First-principles data

Ti4N2PSb (P-6m2), Se substituting for P, 1 in 4
functional: v2-sregTM
mean density of states in a window of roughly ±0.4 eV centred on E_F: 0.520 states/eV per atom

TiCoCu (P4/nmm)
functional: PBEsol
mean density of states in a window of roughly ±0.4 eV centred on E_F: 0.793 states/eV per atom
spin polarization near E_F: -28.24 %
highest spin moment of any atom: 0.604 μ_B

Au2In3Sb (P-4m2)
functional: HSE06
mean density of states in a window of roughly ±0.4 eV centred on E_F: 0.321 states/eV per atom

Ru4Ir5Co3 (P3m1)
functional: AM05
mean density of states in a window of roughly ±0.4 eV centred on E_F: 1.094 states/eV per atom
spin polarization near E_F: -1.67 %
highest spin moment of any atom: 1.394 μ_B

WB (P2_1/m)
functional: PBEsol
mean density of states in a window of roughly ±0.4 eV centred on E_F: 0.381 states/eV per atom

Ba2AgAuSb2 (P-6m2)
functional: HSEsol
mean density of states in a window of roughly ±0.4 eV centred on E_F: 0.041 states/eV per atom

Ca2Zn3Al (P6_3/mmc)
functional: LDA
mean density of states in a window of roughly ±0.4 eV centred on E_F: 0.418 states/eV per atom

Ta9Re2Si16 (P1), dopants on nearby sites
functional: HSE06
mean density of states in a window of roughly ±0.4 eV centred on E_F: 0.272 states/eV per atom

YScSe2 (R3m), neutral vacant Y site (Va_Y), 28 atoms per supercell
functional: r2SCAN
mean density of states in a window of roughly ±0.4 eV centred on E_F: 0.407 states/eV per atom

NbVCu2Ge4 (P4mm), neutral vacant Cu site (Va_Cu), 32 atoms per supercell
functional: TM
mean density of states in a window of roughly ±0.4 eV centred on E_F: 0.307 states/eV per atom

CoCuAl6 (Pmmm), neutral vacant Co site (Va_Co), 32 atoms per supercell
functional: PBEsol
mean density of states in a window of roughly ±0.4 eV centred on E_F: 0.428 states/eV per atom

HfIr3B4 (P-3), neutral vacant Ir site (Va_Ir), 48 atoms per supercell
functional: r2SCAN
mean density of states in a window of roughly ±0.4 eV centred on E_F: 0.224 states/eV per atom

Fe4Pt5Ni (P4/mmm)
functional: HSEsol
mean density of states in a window of roughly ±0.4 eV centred on E_F: 0.423 states/eV per atom
spin polarization near E_F: -49.91 %
highest spin moment of any atom: 3.479 μ_B

L12 NbIr3, Zn on the Ir site (Zn_Ir), 1 of 24 replaced
functional: HSE06
mean density of states in a window of roughly ±0.4 eV centred on E_F: 0.282 states/eV per atom

C15 YCo2, Ta on the Y site (Ta_Y), 1 of 8 replaced
functional: PBEsol
mean density of states in a window of roughly ±0.4 eV centred on E_F: 1.296 states/eV per atom
spin polarization near E_F: -28.16 %
highest spin moment of any atom: 0.703 μ_B

Mg3Y3PtCuAl (P3)
functional: r2SCAN
mean density of states in a window of roughly ±0.4 eV centred on E_F: 0.659 states/eV per atom

Au2Cu3 (R-3m), neutral Au vacancy, 35-atom cell
functional: BEEF-vdW
mean density of states in a window of roughly ±0.4 eV centred on E_F: 0.277 states/eV per atom

CaIrO4 (P21/c)
functional: HSE06
mean density of states in a window of roughly ±0.4 eV centred on E_F: 0.123 states/eV per atom
spin polarization near E_F: 91.20 %
highest spin moment of any atom: 0.422 μ_B

Ba4GeP (P4/mmm), neutral vacant P site (Va_P), 24 atoms per supercell
functional: HSE06
remark: doubtful: the average over energy may be far from the value at the Fermi level itself, and can even change the other way
mean density of states in a window of roughly ±0.4 eV centred on E_F: 0.551 states/eV per atom

HfZr6In (P4/mmm)
functional: r2SCAN+SOC
mean density of states in a window of roughly ±0.4 eV centred on E_F: 1.138 states/eV per atom

Ru7Co3 (P-6m2)
functional: GAM
mean density of states in a window of roughly ±0.4 eV centred on E_F: 1.008 states/eV per atom
spin polarization near E_F: -10.80 %
highest spin moment of any atom: 1.658 μ_B

Ti5V3C4 (Cm), neutral vacant Ti site (Va_Ti) (site 4 of 5), 36 atoms per supercell
functional: r2SCAN
mean density of states in a window of roughly ±0.4 eV centred on E_F: 0.706 states/eV per atom

Hf3Rh2Al3 (P-62m), In on the Al site (In_Al), 1 of 9 replaced
functional: HISS
mean density of states in a window of roughly ±0.4 eV centred on E_F: 0.343 states/eV per atom

Sr2CuO3 (Immm), Cl substituting for O (next to 2 Cu), 1 in 15
functional: HSE06
remark: doubtful: the cells may be in different spin or electronic states, so their differences needn't come from the stated change
mean density of states in a window of roughly ±0.4 eV centred on E_F: 0.024 states/eV per atom

Hf6PdAs2 (P31m), neutral Hf self-interstitial (Hf_i), 27 atoms per supercell
functional: r2SCAN
mean density of states in a window of roughly ±0.4 eV centred on E_F: 0.626 states/eV per atom

PtNi3GeSi3 (R3), As on the Ge site (As_Ge), 1 of 4 replaced
functional: rev-vdW-DF2
remark: doubtful: the average over energy may be far from the value at the Fermi level itself, and can even change the other way
mean density of states in a window of roughly ±0.4 eV centred on E_F: 0.410 states/eV per atom

Ca2Ir2GeSi (P4mm), neutral H in an interstitial position (H_i), 24 atoms per supercell
functional: HSE12s
mean density of states in a window of roughly ±0.4 eV centred on E_F: 0.352 states/eV per atom

Nb6PtAg (Pm-3), Li on the Ag site (Li_Ag), 1 of 4 replaced
functional: HSE06
mean density of states in a window of roughly ±0.4 eV centred on E_F: 0.773 states/eV per atom

BaTeSeS (Pmm2)
functional: LDA
mean density of states in a window of roughly ±0.4 eV centred on E_F: 0.253 states/eV per atom

Mg2Au (Pnma)
functional: r2SCAN+D4
mean density of states in a window of roughly ±0.4 eV centred on E_F: 0.315 states/eV per atom

V2Mo13 (P-1)
functional: HSE12s
mean density of states in a window of roughly ±0.4 eV centred on E_F: 0.419 states/eV per atom

Ba3Ga5 (P6_3/mmc), neutral vacant Ga site (Va_Ga) (4-fold site), 32 atoms per supercell
functional: HSE06
mean density of states in a window of roughly ±0.4 eV centred on E_F: 0.357 states/eV per atom